Simulation summary

Formula & Method & Remark & Result \\
\hline
single Ag adatom on the Ti(0001) surface & PBEsol & the program warned about an electronic state & nearest-neighbour distance to Ti at the preferred adsorption site 2.69 Å; z$_{ad}$ − z$_{top}$(clean) at the lowest-energy site 2.01 Å; size of the adatom's Hirshfeld spin moment at its lowest-energy binding site 0.02 Bohr magnetons \\
single F adatom on bare Ti-terminated TiN(111) & rev-vdW-DF2 & the program warned about an electronic state & nearest-neighbour distance to Ti at the preferred adsorption site 2.14 Å; z$_{ad}$ − z$_{top}$(clean) at the lowest-energy site 1.28 Å; Bader charge in the ground-state adsorption site -0.82 e; size of the adatom's Hirshfeld spin moment at its lowest-energy binding site 0.03 Bohr magnetons \\